Simulation summary

KSe3 (space group C2) by r2SCAN+rVV10 → V/N 30.4 A^3/atom